compound; case; theory; remark; net Ir growth per cycle at 300 °C [atoms/nm²]
thermal ALD of Ir on Ir(111) from IrF6, then chd; doses: 10 Pa for 2 s then 100 Pa for 10 s, with 5 s purges, chd: 1,3-cyclohexadiene; a mean-field microkinetic model on rev-vdW-DF2 (worse than guessing on published processes); "this model missed its lab check; no growth of Ir, with solid IrF3 favoured; that may be false, as this functional puts deposition too far uphill"; 0.00